Computed values

HSE run on Ag2CoAl3 (P4/mmm), in the Ir2CoAl3 lattice finished: calculated band gap = 0.00 eV
LDA run on ordered InP0.6As0.4 (C2) finished: volume = 25.9 Å³ per atom
HSE run on MoCoSi (P-62m) (remark: doubtful: it includes the strain energy of another functional's geometry) finished: formation energy = -0.23 eV per atom
GGA-PBEsol run on CsLiCu2Br4 (I222) finished: calculated band gap = 2.31 eV
mBEEF run on LiYRhSb (F-43m), in the LiScRhSb lattice finished: calculated band gap = 1.10 eV
r²SCAN+D3(BJ) run on ε-indium monoselenide, under uniaxial strain of +1% in the [11-20] direction finished: volume = 29.7 Å³ per atom
PBEsol+D3(BJ) run on ordered Mg0.5Cd0.5O (C2/c) finished: mean electron effective mass = 0.24 electron masses
GGA-PBEsol run on NbWRuC3 (Cm) (remark: without LO-TO splitting) finished: highest zone-center phonon frequency = 684 cm⁻¹
LDA run on NaCaInF6 (P3) finished: volume = 11.0 Å³ per atom
mBEEF run on In4N3Sb (Pmm2) (remark: doubtful: it includes the strain energy of another functional's geometry) finished: formation energy = 0.17 eV per atom
revTPSS run on BiSbV2O8 (P2), (100) in-plane biaxial strain of +1.5% finished: calculated band gap = 2.53 eV
HSE run on Sc2CSe (P63/mmc) (remark: without LO-TO splitting) finished: highest zone-center phonon frequency = 613 cm⁻¹
optB88-vdW run on ordered WSe1.25Te0.75 (P3m1) finished: calculated smallest direct gap = 0.410 eV
r²SCAN run on wurtz-stannite Ag2CdSiS4 finished: hole mass (harmonic mean over directions) = 0.913 m_e
SevenNet-0 (machine-learned potential) run on LaPdMnGe2 (I-4m2), (110) in-plane biaxial strain of -1% finished: volume = 19.3 Å³ per atom
rVV10 run on Sn4Te4SeS (P2/m) finished: density of states within about 0.4 eV of the Fermi level = 0.522 states/eV per atom, shear modulus (Hill average) = 7.68 GPa, Young's modulus (Hill average) = 21.58 GPa, highest zone-centre vibration of the computed cell = 155.6 cm⁻¹, energy of mixing from Sn2Te2Se and Sn2Te2S in the R-3m structure = 1.616 meV/atom, Poisson's ratio (Hill average) = 0.405